[DFT-PBEsol] manganese aluminum fluoride (MnAlF₅) (Immm), (100)-plane biaxial strain: +2.4%: minimum optical phonon frequency ω_min at the Γ point (imaginary modes negative) = 83.82 cm⁻¹